3C-SiC (+2.4% strain applied along the [110] axis) was studied in GGA-PBEsol, where its E_strain equals 8.040 meV atom⁻¹ and its σ (uniaxial, tension positive) equals 10.21 GPa.

ordered Sn0.25Si0.25Ge0.5 in Cm (+1% (001) biaxial strain) was studied in WC, where its E_strain equals 2.034 meV atom⁻¹ and its direction-averaged in-plane stress σip (positive for tension) equals 1.231 GPa.

W2MoN3 in Amm2 ((001) in-plane biaxial strain of +2%, no out-of-plane cell relaxation) was studied in MACE-MPA-0 (machine-learned potential), where its E_strain equals 25.22 meV atom⁻¹ and its direction-averaged in-plane stress σip (positive for tension) equals 19.20 GPa.

ordered W0.25Mo0.75Se2 in P-6m2 (+4.5% shear deformation between [0001] and [11-20]) was studied in LDA, where its E_strain equals 2.791 meV atom⁻¹ and its shearing stress equals 0.970 GPa.

Within GFN1-xTB (tight binding), Ga3Al3P5As in Pmm2 (+1% strain applied along the [100] axis) is found to have an E_strain of 0.589 meV atom⁻¹ and a σ (uniaxial, tension positive) of 0.892 GPa.

MnFePd3Ni3 in P-4m2 (+1% biaxial strain in the (001) plane, other dimensions held) was studied in PET-OMat-S (machine-learned potential), where its E_strain equals 2.835 meV atom⁻¹ and its direction-averaged in-plane stress σip (positive for tension) equals 3.373 GPa.

ordered CdS0.5Se0.5 in P4/mmm (-1.6% strain applied along the [001] axis) was studied in PBEsol+SOC, where its E_strain equals 1.909 meV atom⁻¹ and its σ (uniaxial, tension positive) equals -1.808 GPa.

Within MACE-MPA-0 (machine-learned potential), Mn3Fe3GaSi in R3m (+1.5% strain along the [0001] axis, no transverse cell relaxation) is found to have an E_strain of 2.581 meV atom⁻¹ and a σ (uniaxial, tension positive) of 4.627 GPa.

Within GGA-PBEsol, Li2GeO3 in Cmc2_1 (-0.8% (001) biaxial strain) is found to have an E_strain of 0.618 meV atom⁻¹ and a direction-averaged in-plane stress σip (positive for tension) of -1.091 GPa.

Fe4Co2PtNi in Amm2 (-2.4% strain applied along the [100] axis) was studied in EAM (force field) (remark: doubtful: it relaxed to a cell whose proportions differ from the given one's by over 8%), where its E_strain equals 1.751 meV atom⁻¹ and its σ (uniaxial, tension positive) equals -2.044 GPa.

orthorhombic LaTiO3 in Pnma ((001) in-plane biaxial strain of +1.5%, no out-of-plane cell relaxation) was studied in GGA-PBEsol, where its E_strain equals 6.303 meV atom⁻¹ and its direction-averaged in-plane stress σip (positive for tension) equals 5.753 GPa.

PtNiGeSi in Pmn2_1 ((100) in-plane biaxial strain of +2.4%, no out-of-plane cell relaxation) was studied in GGA-PBE, where its E_strain equals 15.84 meV atom⁻¹ and its direction-averaged in-plane stress σip (positive for tension) equals 6.921 GPa.